DFT results

[r2SCAN] CaPd5 in P6/mmm: resistivity rise at 300 K = 0.35 % per K, resistivity at 77 K = 4.1 μΩ cm, resistivity of 8nm wire along best of three axes at 300 K = 23 μΩ cm, current weighted mean free path at 300 K = 6.1 nm, Drude lifetime at 300 K = 9.5 fs, electronic thermal conductivity by Wiedemann Franz at 300 K = 36 W/(m K)
[r2SCAN] FeB-type ThSi: resistivity rise at 300 K = 0.37 % per K, resistivity at 77 K = 9.7 μΩ cm, resistivity of 8nm wire along best of three axes at 300 K = 72 μΩ cm, current weighted mean free path at 300 K = 4.6 nm, Drude lifetime at 300 K = 10 fs, electronic thermal conductivity by Wiedemann Franz at 300 K = 12 W/(m K)